{"formula": "B19 RhMo", "xc": "DFT (r2SCAN)", "net magnetization [μB/atom]": 0.00}
{"formula": "NdCu3Fe4O12", "sg": "Im-3", "xc": "r2SCAN+U", "remark": "4f moments left out", "maximum atomic magnetic moment μ_max [μB]": 3.91, "magnetization [T]": 0.00, "min(E_non-FM) − EFM [meV per magnetic atom]": -192}
{"formula": "Cr2P3O11", "sg": "#15", "case": "(100)-oriented surface", "xc": "DFT (r2SCAN)", "E_surf [J m⁻²]": 0.36}
{"formula": "CuAlTeS", "sg": "I212121", "xc": "DFT (r2SCAN)", "calculated smallest valence-to-conduction band separation at the same k-point [eV]": 1.18}
{"formula": "tetragonal yttrium lithium fluoride", "xc": "DFT (r2SCAN)", "G-modulus [GPa]": 34, "Young's modulus (Y) [GPa]": 90, "experimental value": "shear modulus = 32 GPa, Young's modulus = 76 GPa (laser rod material)"}
{"formula": "Hf2CoCuGe2", "sg": "Pmc21", "case": "no spin", "xc": "DFT (r2SCAN)", "G-modulus [GPa]": 89.8, "Young's modulus (Y) [GPa]": 228}
{"formula": "ZnLiKS2", "sg": "#119", "xc": "AFQMC on cohesion (with the RPA's size correction)", "AFQMC atomization energy per atom [eV/atom]": 3.31, "relative correlation contribution to the cohesive energy [%]": 34}
{"formula": "ZnNd4S3", "sg": "#139", "xc": "DFT (r2SCAN)", "ΔHf [eV/atom]": -1.83}
{"formula": "CuPt3Hf2", "sg": "#99", "case": "(111)-oriented surface", "xc": "DFT (r2SCAN)", "E_surf [J m⁻²]": 1.82}
{"formula": "tetragonal Mo5Si3", "sg": "I4/mcm", "xc": "a learned potential, quasi-harmonic to first order, on a structure that the potential relaxed and DFT didn't", "mean linear thermal expansivity at 300 K calculated with a machine-learned force field (MLFF) [ppm/°C]": 6.7, "mean linear thermal expansion coefficient from 300 to 1000 K predicted by a machine-learning potential [ppm/°C]": 7.3, "average Grüneisen parameter at 300 K from a machine-learning potential": 1.91, "thermal pressure coefficient αK_T at 300 K (MLIP) [MPa/K]": 4.91, "linear thermal expansion coefficient along the a axis at 300 K from a machine-learning potential [ppm/°C]": 4.9, "linear thermal expansivity parallel to b at T = 300 K (machine-learned force field) [ppm/°C]": 4.9, "experimental value": "linear thermal expansion coefficient = 6.7 10⁻⁶/K"}
{"formula": "RuSrO4", "sg": "#88", "case": "bands: r2scan", "xc": "constrained RPA (on r2SCAN's bands without spin)", "U_cRPA (frontier d bands) [eV]": 3.3, "on-site exchange interaction J of the frontier d bands in the constrained random-phase approximation [eV]": 0.22, "cRPA U/W ratio of the frontier d bands": 4.07, "interionic electron-transfer cost normalised to the hopping-induced spread of the orbitals": 5.47}
{"formula": "NaBaP3O9·3H2O", "sg": "#2", "xc": "r2SCAN0", "ΔHf [eV/atom]": -2.04}